First-principles data

According to r2SCAN meta-GGA, Ti2NbIr (Ama2) has a formation enthalpy of -0.60 eV per atom. At the r2SCAN meta-GGA level, ZrAuAl (No. 186) shows a formation enthalpy of -0.71 eV per atom. According to MACE-MPA-0 (machine-learned potential), Zn7Se2Te5 (No. 12) has a formation enthalpy of -0.31 eV per atom. According to PET-MAD-S 1.6 (machine-learned potential), LiYRhAs (F-43m) has a formation enthalpy of -0.84 eV per atom. According to HSE06 hybrid DFT, Zn7Se6Te (No. 160) has a formation enthalpy of -0.82 eV per atom. According to HSE06 hybrid DFT, Sr2RuInO6 (No. 225) (remark: not the ground state) has a formation enthalpy of -1.98 eV per atom. At the HSE06 hybrid DFT level, Cd3HgSb4As2P2 (Cm) shows a formation enthalpy of 0.15 eV per atom. At the AM05 level, W3Zn2CdGa6 (No. 69) (remark: doubtful: it includes the strain energy of another functional's geometry) shows a formation enthalpy of 0.12 eV per atom. According to r2SCAN meta-GGA, CuNiSn (No. 129) has a formation enthalpy of -0.04 eV per atom. According to GGA-PBEsol, In2BNP2 (No. 8) has a formation enthalpy of -0.09 eV per atom. At the PET-OMat-S (machine-learned potential) level, AuAg4In3 (No. 187) shows a formation enthalpy of 0.03 eV per atom. At the GGA-PBEsol level, PdIn2F6 (No. 225) shows a formation enthalpy of -1.49 eV per atom. According to optPBE-vdW, VZrS3Se (No. 8) has a formation enthalpy of -1.23 eV per atom. At the r2SCAN+D3(BJ) level, Pt2Pd2Te6SeS (No. 8) shows a formation enthalpy of -0.37 eV per atom. According to MS-B86bl, Ca2GeAl (No. 63) has a formation enthalpy of -0.39 eV per atom. According to HSE06 hybrid DFT, MoGeO2 (R-3m) has a formation enthalpy of -1.11 eV per atom. According to r2SCAN meta-GGA, CdInPTe (No. 160) has a formation enthalpy of -0.39 eV per atom. At the r2SCAN meta-GGA level, Ir2CuNiAl4 (C222) shows a formation enthalpy of -0.75 eV per atom. At the TM level, ZrPt2 (No. 71) shows a formation enthalpy of -0.94 eV per atom. At the TM level, CaAu2P (No. 8) shows a formation enthalpy of -0.48 eV per atom. At the r2SCAN+D3(BJ) level, LuHBr (R-3m) shows a formation enthalpy of -1.47 eV per atom. According to r2SCAN+SOC, β-Ti3Au has a formation enthalpy of -0.44 eV per atom. According to PET-MAD-S 1.6 (machine-learned potential), Lu2NSeF (No. 12) has a formation enthalpy of -2.62 eV per atom. According to RPA@r2SCAN, In2B2AsP3 (No. 6) has a formation enthalpy of -0.03 eV per atom.